Simulation summary

r2SCAN+rVV10 gives Nb5Al2C2N (R-3m) an electronic DOS in a window of about ±0.2 eV centered on the Fermi energy of 0.255 states/eV per atom.
PBEsol+D3(BJ) gives NaCdI3 (R-3) (biaxial ε∥ = +2%, (0001) plane) a computed Eg^dir of 2.205 eV.